DFT results

We ran HISS on interstitial O near the a-Al2O3/a-In3GaZn2O8 interface (located 7.3 Å from interface 2 within a-In3GaZn2O8, at q = +2 bonded to 1 In + 1 O + 1 Zn, at q = -2 bonded to 2 In + 2 Zn) (remark: one site in one model; the glass itself may hold the carrier; the same calculation in HSE06 missed its lab check) and found that its transition level above valence band of amorphous In3GaZn2O8 (0/-2) is 2.28 eV.
When a regular O atom (as a self-trapping site) near the interface of amorphous HfO2 on amorphous In3GaZn2O8 (d = 1.3 Å from interface 1 into a-In3GaZn2O8, first shell 1 Hf / 2 In) is calculated with HISS (remark: one site in one model; the glass itself may hold the carrier; the same calculation in HSE06 missed its lab check), the transition level above valence band of amorphous In3GaZn2O8 (+2/0) is 0.56 eV.